1. Nb-site Ir in amorphous NbN, mean over sites: r²SCAN (remark: a learned potential made the glass) q_Bader(Ir) -0.12 e, VB(Ir) 18.1 Å3, local magnetic moment of Ir 0.0 μB, shortest interatomic distance from Ir 2.02 Å
2. clean molybdenum (110) versus OH-terminated amorphous TiO₂ (4.1 OH/nm²), initial uptake of MoOF4 with no inhibitor, precursor at 10 Pa: transition-state theory on r2SCAN+rVV10 (no better than guessing on published processes) (remark: this method missed its lab check on sticking probabilities; first steps on ideal surfaces, not a film's selectivity; one patch of a glass that a learned potential made; this approach missed its lab check on selectivity; uptake on Mo(110) may be too high) log10 of the uptake rate ratio of Mo(110) to TiO₂ at 250 °C 0.0, log10 of the uptake rate ratio of Mo(110) to TiO₂ at 400 °C 0.1, log10 of the uptake rate ratio of Mo(110) to TiO₂ at 550 °C 0.6
3. bixbyite In2O3 (Ia-3), Al on In's site, S6-symmetric In site, neutral, 1e20 defects/cm³: HSE06 (partly with r2SCAN force constants) + T-matrix and Boltzmann transport (remark: the same calculation in r2SCAN missed its lab check) lattice thermal conductivity κL at room temperature for a boundary mean free path of 20 nm 3.62 W/m-K, lattice thermal conductivity κL at room temperature for a boundary mean free path of 100 nm 5.92 W/m-K, lattice thermal conductivity κL at room temperature for a boundary mean free path of 1000 nm 9.79 W/m-K
4. a free-standing (001) film of 6 cation layers cut from tetragonal (P42/nmc) Hf0.5Zr0.5O2, indexed on a 3.6 × 3.6 × 5.2 Å cell, Hf and Zr in alternate planes, at +1.5% biaxial strain, bare, held to its symmetry: HSE06 on r2SCAN+rVV10 geometries (remark: not checked against measurements) excess energy of the equally strained parent bulk over the zero-strain bulk monoclinic polymorph (P21/c) 156.0 meV per cation
5. underdense amorphous InGaZnO₄ of density 4.75 g/cm³, O atom (bonded to 1 In, 1 Ga and 1 Zn; 3.39 Å from the defect) at interstitial H (charge -1; as a hydroxyl; nearest metals Ga at 2.3 Å, Zn at 2.5 Å, Ga at 2.7 Å, Ga at 2.8 Å and Zn at 3.0 Å): HSE06 on r2SCAN geometries (remark: such values missed their lab check; a learned potential made the glass; it may ionize in a larger cell; metals trap two of the electrons, and in HSE06 such forms are almost never as stable as charge +1; includes a lasting rearrangement of the glass) ¹⁷O QCC (C_Q) 5.60 MHz
6. Hf(NEtMe)4 adsorbed on fluorinated wurtzite ZnO(10-10), with 11.9 F per nm², coverage 0.50 per nm², intact: r2SCAN+rVV10 (remark: the surface is metastable, as it has a lower form; a bond of the surface opens) minimum Hf-F distance between adsorbate Hf and surface F 2.15 Å, minimum N-Zn distance between adsorbate N and surface Zn 1.95 Å, largest change in hafnium-nitrogen bond length on adsorption 0.272 Å, largest change in carbon-nitrogen bond length on adsorption 0.036 Å, largest change in carbon-hydrogen bond length on adsorption -0.010 Å
7. β-ZrF₄(100) carrying one extra ZrF₄ formula unit, reaction Zr* + 4 F* + PMe3(g) → ZrF4(PMe3)(g) at the added Zr atom (originally bonded to 6 F), 1.54 nm² cell: HSE06-D3(BJ)//r2SCAN+rVV10 (remark: not checked against measurements) net reaction energy per atom removed 0.72 eV
8. the gas-phase ligand exchange ZrCl4 + SiH(CH3)3 → ZrHCl3 + SiCl(CH3)3: CCSD(T)//ωB97X-D3(BJ) (remark: not checked against measurements) enthalpy change from reactants to products at 298 K 89.2 kJ/mol